Formula  Space group  Case  Theory  Remark  Result
pentatitanium trisilicide  P63/mcm, #193  V_Si–Cl complex, Cl next to 9 Ti and 2 Si  DFT (r2SCAN)  not checked against measurements  interstitial Cl–vacancy binding energy without zero-point correction (positive = attractive) 0.95 eV; interstitial Cl–vacancy binding energy including zero-point energy (positive = attractive) 0.97 eV
gold  Fm-3m, #225  Cl at a vacancy trap site, Cl next to 12 Au  RPBE on rescaled r2SCAN geometries  not checked against measurements; the small cell strains the interstitial, raising its energy  interstitial Cl–vacancy binding energy without zero-point correction (positive = attractive) 2.07 eV; Cl–vacancy binding energy (relative to interstitial Cl, positive for attraction, with r2SCAN ZPE correction) 2.09 eV
ruthenium dioxide  P42/mnm, #136  V_O–Cl complex, Cl next to 3 Ru and 5 O  DFT (r2SCAN)  not checked against measurements; run without spin, though r2SCAN would give the crystal moments  interstitial Cl–vacancy binding energy without zero-point correction (positive = attractive) 6.41 eV; interstitial Cl–vacancy binding energy including zero-point energy (positive = attractive) 6.40 eV
tantalum diboride  P6/mmm, #191  V_B–Cl complex, Cl next to 1 B  RPBE on rescaled r2SCAN geometries  not checked against measurements; the real crystal is probably full of vacancies, unlike this ideal one; the small cell strains the interstitial, raising its energy  interstitial Cl–vacancy binding energy without zero-point correction (positive = attractive) 2.32 eV; Cl–vacancy binding energy (relative to interstitial Cl, positive for attraction, with r2SCAN ZPE correction) 2.36 eV
tungsten mononitride  Pm-3m, #221  V_N–Cl complex, Cl next to 4 W and 8 N  r2SCAN+rVV10 on rescaled r2SCAN geometries  not checked against measurements; the lowest interstitial has a host atom off its site, which may take a high barrier to reach; in the undisturbed crystal it would dissolve less, bind to vacancies much more strongly and perhaps move faster  interstitial Cl–vacancy binding energy without zero-point correction (positive = attractive) 3.15 eV; Cl–vacancy binding energy (relative to interstitial Cl, positive for attraction, with r2SCAN ZPE correction) 3.15 eV